GaHfSc$_2$, thin (110)-oriented layer, ca. 9 Å thick, in the ordered crystal's own setting, outermost Ga sites occupied by Pb by DFT-HSE06 -> E$_{vac}$ − E$_F$ 4.0 eV
Sn$_2$SiGe$_2$ (010) (C2/m, no. 12), 5.7-Å-thick slab by DFT-PBEsol -> mean density of states in a window of roughly ±0.2 eV centred on E$_F$ 0.420 states/eV per atom
Hg$_8$CdMgS$_8$Se$_2$ (C2, no. 5) by MACE-MPA-0 (machine-learned potential) -> polycrystalline shear wave velocity 1.472 km s⁻¹, Debye temperature from elastic constants 163.7 K
Ga$_2$Zn$_2$Pt$_2$Mg (11-20) (R-3m, no. 166), 10.8-Å-thick slab by DFT-PBEsol -> mean density of states in a window of roughly ±0.2 eV centred on E$_F$ 0.392 states/eV per atom